Calculated properties

Zr2TiS3Cl3 (P21/m)
functional: r2SCAN+rVV10
calculated band gap: 0.15 eV

K13Sr6O6 (No. 123)
functional: r2SCAN
heat of formation: -1.35 eV/atom

CsDySb2Te5 (No. 62)
functional: r2SCAN+rVV10
heat of formation: -0.77 eV/atom

CsKCdSiTe4 (No. 15)
functional: HSE06
calculated lowest direct bandgap: 1.73 eV
density: 4.27 g cm⁻³
formation energy with respect to competing phases: 18 meV atom⁻¹